DFT results

A Zn atom (bonded to 4 O; to 5 O without the defect; 2.38 Å from the defect) at an O vacancy (charge 0; the missing O was bonded to 1 In, 1 Ga and 2 Zn; nearest metals In at 1.7 Å, Ga at 1.7 Å, Zn at 2.4 Å, Zn at 2.8 Å and In at 3.6 Å) in glassy InGaZnO4 was studied in r2SCAN (remark: such values missed their lab check; a learned potential made the glass), where its ⁶⁷Zn NQCC (C_Q) equals 25.0 MHz and its asymmetry ηQ of the quadrupole coupling tensor equals 0.54.
cyclo[CH2CH2CH2CH2CH2CH2]* + * → cyclo[CH2CH2CH2CH2CH2CH]* + H* on TiN(100) (N/Ti-terminated) was studied in rev-vdW-DF2 (remark: this method missed its lab check), where its ETS − EIS, with the adsorbed reactant as initial state equals 1.49 eV and its ETS − E(gas-phase reactant) equals 1.02 eV.
WCl5 adsorbed on amorphous Al2O3 with 7.2 OH per nm² (1.11 nm² cell) was studied in transition-state theory on ωB97M-V//r2SCAN+rVV10 (remark: not checked against measurements; includes a surface proton's move; one patch of a glass that a learned potential made; the adsorbed molecule has a nearly broken bond; the slab has a lower form), where its kB T² d ln k_des/dT for molecular desorption at 250 °C equals 2.24 eV, its 150 °C rate constant for desorption as the intact molecule, as log10(k/s⁻¹) equals -7.7, its 250 °C rate constant for desorption as the intact molecule, as log10(k/s⁻¹) equals -2.6, its 350 °C rate constant for desorption as the intact molecule, as log10(k/s⁻¹) equals 0.8 and its 450 °C rate constant for desorption as the intact molecule, as log10(k/s⁻¹) equals 3.3.
tetragonal (P42/nmc) HfO2 with Al on 6.25% of the cation sites, Y on 6.25% of the cation sites and compensating vacancies on 3.12% of the O sites (stress-free, one quasi-random Hf28Al2Y2O62 cell) was studied in r2SCAN+rVV10 (remark: not checked against measurements; the tetragonal cell is distorted, and is tetragonal only on average), where its ⟨ε∞⟩ equals 4.56.
Within harmonic transition-state theory on r2SCAN+rVV10//rev-vdW-DF2, the conversion of adsorbed CH3OH and adsorbed chlorine into adsorbed CH3O and adsorbed HCl on Ir(111) (remark: the same calculation in rev-vdW-DF2 missed its lab check on barriers) is found to have a common logarithm of the rate constant of the forward reaction in s⁻¹ per site, at 200 °C and unit coverages of -1.4, a common logarithm of the rate constant of the forward reaction in s⁻¹ per site, at 300 °C and unit coverages of 1.2, a common logarithm of the rate constant of the forward reaction in s⁻¹ per site, at 400 °C and unit coverages of 3.0 and a log10(k_rev/s⁻¹) at 300 °C, per site at unit coverages of 11.6.
Within ωB97M-V//ωB97X-D3(BJ), the gas-phase dissociative ionization e⁻ + GeH(OMe) → Ge(OMe) + H⁺ + 2 e⁻ (remark: not checked against measurements) is found to have a thermodynamic threshold energy at 0 K of 16.36 eV.
dissociation of adsorbed CH2C into CHC* and H* on Si-terminated NbSi2(10-12) was studied in RPBE//rev-vdW-DF2, where its ETS − EIS, with the adsorbed reactant as initial state equals 0.77 eV.
the reaction CuCl(g) + SiH2Cl2(g) → Cu(SiHCl2)(g) + HCl(g) was studied in ωB97X-D3(BJ), where its bond length r(Cu–Cl) (reactant 1, reacting bond) equals 2.08 Å, its Cu–Cl Mayer bond order in the first reactant (reacting bond) equals 0.94, its Hirshfeld stockholder charge of the first reactant's copper atom equals 0.42 e, its reacting H-Si bond distance in reactant 2 equals 1.47 Å and its BO_Mayer(H–Si) of the reacting bond in reactant 2 equals 0.94.
free-standing 2H-WSe2 monolayer with La at the W site was studied in r2SCAN+rVV10 (remark: not checked against measurements), where its formation energy when neutral (from double-hcp La and bcc W) equals 0.92 eV.
an interstitial N2 molecule in amorphous In-Ga-Zn oxide (In:Ga:Zn = 4:1:1) (at a site beside a void where it rests at charge 0 as an N2 molecule, with N bonded to no metal, and N bonded to no metal, Fermi level at the conduction band minimum, against N2 gas) was studied in HISS (remark: a learned potential made the glass; not checked against measurements; without dispersion; one site in one model), where its energy of formation for charge state 0 equals 1.70 eV.
Within r2SCAN on HSE06 geometries, a Ga-site vacancy in gallium arsenide (GaAs) (charge -2, spin 1/2, about C3v symmetry, nucleus: As with 3 Ga at 2.43 to 2.44 Å, 3.7 Å from the atom with the most spin, mean of 3 alike) (remark: sensitive to the k-mesh; the isotropic part lacks core polarization; in a test radical the isotropic part was over 25% off the all-electron value) is found to have an A_iso(⁷⁵As) of 72.7 MHz and an axial component T of the As-75 hyperfine tensor (A∥ = a_iso + 2T) of 9.77 MHz.
Within PBE0-D3(BJ)//ωB97X-D3(BJ), the gas-phase dissociative electron attachment e⁻ + SiCl3(OAc) → SiCl3 + OAc⁻ (remark: not checked against measurements) is found to have a thermodynamic threshold energy at 0 K of 1.63 eV.